Formula; Case; Theory; Remark; C_Q (e²qQ/h) of ¹¹⁵In [MHz]; Electric-field-gradient (EFG) asymmetry η
amorphous InGaZnO4 (cooled at 3 K/ps); In atom (bonded to 5 O at 2.02 to 2.26 Å) (the higher in coupling of 2 such), defect-free, quenched sample 5; r²SCAN; "such values missed their lab check, which had only other elements; a learned potential made the glass; the sign means little, as η is near 1"; 193; 0.96